r2SCAN ΔSCF on r2SCAN+rVV10 geometries run on clean m-HfO2(-111), surface Hf atom (bonded to 6 O, and to F of the adsorbate; 0.9 Å below the adsorbate-free surface's top heavy atom; one of 3 alike) beside reacted SF4 (split into F3S (on Hf and O) and F (on Hf)), coverage 0.76 per nm² (remark: its lab check passed, but had no case like this; other products may be lower; less sure for a transition metal in a compound) finished: XPS chemical shift of Hf 4f7/2 from the substrate component = 0.12 eV, Hf 4f7/2 CLS in the initial-state approximation, relative to the substrate peak = -0.07 eV, Hf 4f7/2 final-state shift vs. the substrate line = 0.19 eV